Computed values

transition-state theory on rev-vdW-DF2//r2SCAN+rVV10 gives (dimethylamino)trimethylsilane adsorbed on (0001)-oriented β-Si3N4 surface exposing 6.0 Si-H sites/nm² and 6.0 NH sites/nm² (1.50 nm² cell) (remark: not checked against measurements) a log10 of the rate constant of molecular desorption in s⁻¹ (150 °C) of 12.6.
transition-state theory on HSE06-D3(BJ)//r2SCAN+rVV10 predicts that the reaction O-H* + Hf(MeCp)2Me(OMe) → O-Hf(MeCp)2(OMe)* + CH4 (Hf(MeCp)2Me(OMe) = methoxo(methyl)bis(methylcyclopentadienyl)hafnium) at a full inhibitor layer of acetic acid (bound by AcOH + OH* → C2H3O2* + H2O; 3.4 per nm²) on amorphous SiO2 film surface with an areal OH density of 4.1/nm² (1.45 nm² cell, gas at 10 Pa) (remark: not checked against measurements; one patch of a glass that a learned potential made; the slab has a lower form; with estimated vibrations) has a Arrhenius activation energy of the reaction from the adsorbed state (250 °C) of 1.84 eV, a log10 of the rate constant of the reaction from the adsorbed state in s⁻¹ (250 °C) of -6.2 and a log10 of the reaction probability per collision (250 °C) of -17.3.